tetragonal La2BiSbTe2 in P-4m2, Bi_La^{×} center, 24-atom cell | r2SCAN | mean radial shift ⟨Δr⟩ of the defect's first neighbours (negative if inward): -0.005 Å | largest atomic shift in the host crystal: 0.103 Å
tetragonal CsRbMg2Sb2 in P4mm, Vac_Mg^{×} center, 24-atom cell | r2SCAN | mean radial shift ⟨Δr⟩ of the defect's first neighbours (negative if inward): 0.044 Å | largest atomic shift in the host crystal: 0.153 Å
monoclinic ScNiF5 in C2/c, Vac_Ni^{×} center, 28-atom cell | r2SCAN (remark: not the ground state) | mean radial shift ⟨Δr⟩ of the defect's first neighbours (negative if inward): 0.075 Å | largest atomic shift in the host crystal: 0.335 Å
Cu14InGa in P4/mmm, neutral Ga-on-Cu antisite (site 2 of 5), 32-atom cell | r2SCAN | mean radial shift ⟨Δr⟩ of the defect's first neighbours (negative if inward): 0.016 Å | largest atomic shift in the host crystal: 0.020 Å
trigonal Sc2HfRu3 in P-3m1, Vac_Ru^{×} center (next to 4 Hf and 4 Sc), 36-atom cell | r2SCAN | mean radial shift ⟨Δr⟩ of the defect's first neighbours (negative if inward): -0.003 Å | largest atomic shift in the host crystal: 0.048 Å
monoclinic In2Ga2AsSb3 in Pm, Sb_Ga^{×} center (next to 4 Sb), 32-atom cell | r2SCAN | mean radial shift ⟨Δr⟩ of the defect's first neighbours (negative if inward): 0.270 Å | largest atomic shift in the host crystal: 0.272 Å
hexagonal Pt2Ni12Si7 in P-6, Vac_Pt^{×} center (site 1 of 2), 42-atom cell | r2SCAN | mean radial shift ⟨Δr⟩ of the defect's first neighbours (negative if inward): -0.018 Å | largest atomic shift in the host crystal: 0.031 Å
monoclinic Mg3Cd2HgS6 in Cm, Vac_S^{×} center (site 2 of 6), 36-atom cell | r2SCAN | mean radial shift ⟨Δr⟩ of the defect's first neighbours (negative if inward): -0.255 Å | largest atomic shift in the host crystal: 1.260 Å
trigonal Ti3Fe8Al in P3m1, Vac_Fe^{×} center (site 1 of 4), 36-atom cell | r2SCAN (remark: doubtful) | mean radial shift ⟨Δr⟩ of the defect's first neighbours (negative if inward): -0.106 Å | largest atomic shift in the host crystal: 0.118 Å
orthorhombic Ga5NP2As2 in Imm2, Vac_Ga^{×} center (next to 1 As and 3 P), 30-atom cell | r2SCAN | mean radial shift ⟨Δr⟩ of the defect's first neighbours (negative if inward): -0.560 Å | largest atomic shift in the host crystal: 2.079 Å
orthorhombic Ca3Pt2Rh2Ge4 in Immm, Vac_Pt^{×} center, 33-atom cell | r2SCAN | mean radial shift ⟨Δr⟩ of the defect's first neighbours (negative if inward): -0.028 Å | largest atomic shift in the host crystal: 0.053 Å
MgHf4S8 in C2/m, neutral S vacancy (site 1 of 3), 26-atom cell | r2SCAN | mean radial shift ⟨Δr⟩ of the defect's first neighbours (negative if inward): -0.006 Å | largest atomic shift in the host crystal: 0.057 Å